With RPBE, we obtain for TaN in P-6m2 (WC-type structure, under a constant hydrostatic tension of 2 GPa, in tension along [0001], other stresses relaxed, stress and strain counted from the hydrostatic state) (remark: past the first instability in r2SCAN) a true stress at 17.5% tensile strain of 83.1 GPa, a true stress at 20% tensile strain of 89.3 GPa, a true stress at 22.5% tensile strain of 94.3 GPa, a true stress at 25% tensile strain of 98.0 GPa, a true stress at 27.5% tensile strain of 100.7 GPa and a true stress at 30% tensile strain of 102.1 GPa.
With PBEsol, we obtain for an ordered alloy with Sc on 1 of 8 In sites in InP in F-43m (neutral In7ScP8 cell of symmetry F-43m, in tension along [111], other stresses relaxed) a true stress at 1% tensile strain of 0.90 GPa, a true stress at 2.5% tensile strain of 2.29 GPa, a true stress at 5% tensile strain of 4.57 GPa, a true stress at 7.5% tensile strain of 6.78 GPa, a true stress at 10% tensile strain of 8.78 GPa and a true stress at 12.5% tensile strain of 10.4 GPa.
With r²SCAN, we obtain for hexagonal SiC in P63mc (4H phase, stretched in the [10-11] direction, transverse and shear stresses relaxed) a true stress at 1% tensile strain of 4.67 GPa, a true stress at 2.5% tensile strain of 11.4 GPa, a true stress at 5% tensile strain of 21.7 GPa, a true stress at 7.5% tensile strain of 30.7 GPa, a true stress at 10% tensile strain of 38.5 GPa and a true stress at 12.5% tensile strain of 44.9 GPa.
With r²SCAN, we obtain for cubic Si in Fd-3m ([110] tensile deformation with full transverse and shear relaxation) a true stress at 30% tensile strain of 21.1 GPa, a true stress at 31.2% tensile strain of 21.0 GPa and a true stress at 32.5% tensile strain of 19.2 GPa.
With r²SCAN, we obtain for AlN in P63mc (wurtzite structure, in tension along [2-1-10], other stresses relaxed) a true stress at 1% tensile strain of 3.43 GPa, a true stress at 2.5% tensile strain of 8.24 GPa, a true stress at 5% tensile strain of 15.5 GPa, a true stress at 7.5% tensile strain of 21.8 GPa, a true stress at 10% tensile strain of 27.4 GPa and a true stress at 12.5% tensile strain of 31.9 GPa.
With r²SCAN, we obtain for Ge in Fd-3m (under a constant hydrostatic tension of 2 GPa, in tension along [100], other stresses relaxed, stress and strain counted from the hydrostatic state) a true stress at 30% tensile strain of 16.1 GPa and a true stress at 32.5% tensile strain of 15.6 GPa.
With RPBE, we obtain for cubic TiN in Fm-3m (tensile axis [111], superimposed isotropic tension held at 2 GPa, remaining stresses relaxed, with the hydrostatically expanded crystal as the stress and strain reference) (remark: past the first instability in r2SCAN) a true stress at 15% tensile strain of 52.4 GPa, a true stress at 17.5% tensile strain of 59.4 GPa, a true stress at 20% tensile strain of 65.8 GPa, a true stress at 22.5% tensile strain of 71.5 GPa, a true stress at 25% tensile strain of 76.5 GPa and a true stress at 27.5% tensile strain of 81.0 GPa.
Calculations on cubic Cu in Fm-3m (uniaxial strain ⊥ (110), zero transverse strain) with RPBE (remark: past the first instability in r2SCAN) yield a true stress at 15% tensile strain of 14.5 GPa, a true stress at 15.8% tensile strain of 14.8 GPa, a true stress at 16.5% tensile strain of 15.0 GPa, a true stress at 17.2% tensile strain of 15.2 GPa, a true stress at 18% tensile strain of 15.4 GPa and a true stress at 18.8% tensile strain of 15.6 GPa.